Formula  Space group  Functional  Mean atomic volume [A^3/atom]
Hf3Ir2AuAl3  P-62m  r2SCAN  17.4